First-principles data

r²SCAN on r²SCAN+rVV10 geometries run on clean AlN(101̄0) slab, surface Al atom (bonded to 3 N, and to F of the adsorbate; level with the adsorbate-free surface's top heavy atom; Al-N 1.82 to 2.05 Å, Al-adsorbate F 1.76 Å) beside intact adsorbed WF6, coverage 1.08 per nm² (remark: partly dissociated, with a bond stretched by over 18%; at best metastable, as a reacted form is lower) finished: Al Bader charge (ground state) = 2.43 e, Bader charge on Al in the core-hole state, including the charge of the hole = 2.72 e
r2SCAN run on interstitial Al in amorphous HfO₂, charge +3, mean over cells (remark: a learned potential made the glass) finished: Al Bader charge, initial configuration of migration = 2.59 e, total magnetic moment in the initial state of migration = 0 Bohr magnetons, closest-atom distance from Al at the starting site for migration = 1.81 Å, deformation energy of the glass, initial site of the hop = 5.42 eV
r²SCAN on r²SCAN+rVV10 geometries run on clean RuAl(110) slab, surface Al atom (bonded to 6 Ru and 3 Al, and to S of the adsorbate; level with the adsorbate-free surface's top heavy atom) beside reacted COS (split into CO (on Ru) and S (on Al and Ru)), coverage 1.00 per nm² (remark: other products may be lower) finished: Al Bader charge (ground state) = 1.94 e, Bader charge on Al in the core-hole state, including the charge of the hole = 0.68 e
r²SCAN on r²SCAN+rVV10 geometries run on β-Si3N4(0001) with 6.0 NH2 and 6.0 NH per nm², Al atom (in C3H9AlNO; bonded to O and N, and to 3 N of the surface) of the adsorbed product of the step N-AlMe(OiPr)* + NH3 → N-Al(NH2)(OiPr)* + CH4 (earlier: AlMe2(OiPr) monomer binds at N-H and loses Me as CH4), coverage 0.67 per nm² (remark: the product may have lower forms) finished: Al Bader charge (ground state) = 2.45 e, Bader charge on Al in the core-hole state, including the charge of the hole = 2.77 e, Bader electrons gained by the adsorbate upon core-hole creation (overestimates the charge transfer) = 0.44